DFT results

1. ZnMg2O3 (P-3m1), N replacing O (next to 1 Mg and 4 Zn), 16.7% N substitution: DFT-PBE (remark: doubtful: the moment doesn't fit the electron count, so bands are partly filled on this k-mesh) calculated widest gap near the Fermi level 1.619 eV, calculated gap between filled and empty levels 0.000 eV
2. PtSe2, neutral Se vacancy in a sheet, 36-atom cell: DFT-HSE06 calculated widest gap near the Fermi level 0.997 eV, calculated gap between filled and empty levels 0.997 eV
3. CoMgGeO4 (Imma), neutral O-site vacancy (next to 1 Co, 1 Ge and 2 Mg), cell size N_atoms = 28: DFT-PBEsol calculated widest gap near the Fermi level 0.221 eV, calculated gap between filled and empty levels 0.221 eV
4. gamma-HAlO2 (Cmc21), Si replacing Al, biaxial ε∥ = +0.8% on (010), 12.5% Si: PBEsol+D3(BJ) calculated widest gap near the Fermi level 4.833 eV, calculated gap between filled and empty levels 0.000 eV
5. ordered Ti0.5Hf0.5O2 (F-43m): DFT-PBEsol calculated widest gap near the Fermi level 4.071 eV, calculated gap between filled and empty levels 4.071 eV; vs experiment: Ti0.5Hf0.5O2 (orthorhombic, Pbcn): optical gap 3.42 eV (film, annealed, indirect allowed transition, XPS Hf:Ti 0.38:0.62, optical absorption)
6. AlGa5P6 (P3m1), Zn replacing Al, 1/4 substitution: PBE+D3 calculated widest gap near the Fermi level 1.288 eV, calculated gap between filled and empty levels 0.000 eV
7. CuAu-ordered Al0.5Ga0.5N, neutral interstitial N, cell size N_atoms = 32: PBE+D3(BJ) calculated widest gap near the Fermi level 1.012 eV, calculated gap between filled and empty levels 0.941 eV
8. ordered GaTe0.5Se0.5, Sb replacing Te in a sheet, biaxial strain ε∥ = +0.5%, Sb doping level 11.1%: DFT-PBE calculated widest gap near the Fermi level 0.981 eV, calculated gap between filled and empty levels 0.000 eV